{"formula": "bare tungsten(110)", "case": "reaction C8H17S* → C8H17* + S* at a full inhibitor layer of 1-octanethiol (bound by OctSH → C8H17S* + ½ H2; 6.1 per nm²), supercell area of 1.48 nm²", "xc": "transition-state theory on rev-vdW-DF2//r2SCAN+rVV10", "remark": "r2SCAN+rVV10 missed its lab check on layers' densities and losses; with estimated vibrations", "forward activation energy from the Arrhenius equation at 250 °C [eV]": 0.59, "250 °C rate constant in the forward direction, as log10(k/s⁻¹)": 7.4, "log10(r_fwd / s⁻¹) per site at 250 °C, reverse reaction neglected": 7.4}